Formula & Symmetry & Method & Cell volume per atom [Å^3/atom] \\
\hline
orthorhombic zirconium(IV) selenide & No. 61 & BEEF-vdW & 23.7 \\